Computed values

uncovered (111) face of palladium, O atom (in ClMoO2; bonded to Mo, and to Pd of the surface) of the adsorbed product of the step MoO2Cl2 → MoO2Cl* + Cl*, 0.95 nm⁻² coverage by r2SCAN+rVV10 (remark: the product may have lower forms) -> bond length O-Mo 1.73 Å, bond length O-Pd (to the surface) 2.28 Å, height above the adsorbate-free surface's top heavy atom 2.3 Å
H-terminated Ge(100)-(2×1) (one H per dimer atom), O atom (in ClMoO2; bonded to Mo; one of 2 alike) of the adsorbed product of the step Ge-H* + MoO2Cl2 → Ge-MoO2Cl* + HCl, 0.78 nm⁻² coverage by r2SCAN+rVV10 (remark: the product may have lower forms) -> bond length O-Mo 1.69 Å, height above the adsorbate-free surface's top heavy atom 1.7 Å
hydroxylated anatase TiO2(001), with 4.7 terminal OH per nm², O atom (in ClMoO2; bonded to Mo, and to Ti of the surface) of the adsorbed product of the step O-H* + MoO2Cl2 → O-MoO2Cl* + HCl, coverage 0.78 per nm² by r2SCAN+rVV10 (remark: the real surface's full reconstruction is left out; the product may have lower forms) -> bond length O-Mo 1.81 Å, bond length O-Ti (to the surface) 1.93 Å, height above the adsorbate-free surface's top heavy atom 0.3 Å
bare monoclinic HfO2(-111), O atom (bonded to Mo, and to Hf of the surface) of intact adsorbed MoO2Cl2, coverage 0.76 per nm² by r2SCAN+rVV10 -> bond length O-Mo 1.77 Å, bond length O-Hf (to the surface) 2.13 Å, height above the adsorbate-free surface's top heavy atom 0.7 Å
bare Ru(0001), O atom (in Cl3MoO; bonded to Mo, and to Ru of the surface) of the adsorbed product of the step MoOCl4 → MoOCl3* + Cl*, coverage 0.99 per nm² by r2SCAN+rVV10 (remark: the product may have lower forms) -> bond length O-Mo 1.78 Å, bond length O-Ru (to the surface) 2.06 Å, height above the adsorbate-free surface's top heavy atom 2.1 Å
amorphous InGaZnO₄ with 6.9 OH groups/nm², O atom (in HMoO3; bonded to Mo; accepting an H bond from O) of the adsorbed product of the step O-MoO2Cl* + H2O → O-MoO2(OH)* + HCl (earlier: MoO2Cl2 binds at O-H and loses Cl as HCl), 0.86 nm⁻² coverage by r2SCAN+rVV10 (remark: one small patch, and a learned potential made the glass; the surface is metastable, as it has a lower form; the product may have lower forms) -> bond length O-Mo 1.70 Å, hydrogen-bond length from H to its acceptor (accepted from O) 2.03 Å, height above the adsorbate-free surface's top heavy atom 1.0 Å
amorphous Al₂O₃ with 7.2 OH groups/nm², surface O atom (bonded to Mo of the adsorbate; 2.0 Å above the adsorbate-free surface's top heavy atom) beside reacted MoF6 (split into F5MoO (with O from the slab, with no bond to the surface) and F (on Al)), 0.90 nm⁻² coverage by r2SCAN+rVV10 (remark: one small patch, and a learned potential made the glass; the surface is metastable, as it has a lower form; includes a rearrangement of the slab; other products may be lower) -> bond length O-Mo (to the adsorbate) 1.66 Å
F-terminated Si(100)-(2×1) (one F per dimer atom), O atom (bonded to Mo, and to Si of the surface) of intact adsorbed MoO2Cl2, 0.85 nm⁻² coverage by r2SCAN+rVV10 (remark: a bond of the surface opens) -> bond length O-Mo 1.96 Å, bond length O-Si (to the surface) 1.68 Å, height above the adsorbate-free surface's top heavy atom -1.0 Å